[PBEsol] YLuSi2O7 in C2: V/N = 12.7 Å³/atom
[r2SCAN] FeCo2Pd in No. 99 (remark: doubtful: it relaxed to a cell whose proportions differ from the given one's by over 8%): heat of formation = -0.04 eV per atom
[HSE06] YGaAl3N5 in No. 44, +1% biaxial strain in the (100) plane: computed lowest direct bandgap = 3.217 eV
[HSE06] Ag3Sb11 in No. 8: theoretical density = 5.810 g/cc, mean nearest-neighbour distance = 2.814 Å, a = 15.37 Å, unit-cell parameter b = 9.077 Å, c-axis length = 7.752 Å, β angle of the conventional unit cell = 118.5 degrees